Computed values

Compound & Space group & Case & Theory & Result \\
\hline
LiMnF3 & R-3 & Pb substituting for Li, 1 in 8 & r2SCAN0 & calculated widest gap near the Fermi level 3.523 eV; calculated gap between filled and empty levels 2.940 eV; net spin moment of the cell 1 μB; largest spin moment on one atom 4.657 μB \\
K4Br3Cl & Im-3m, #229 & - & PBE & bulk modulus 17 GPa \\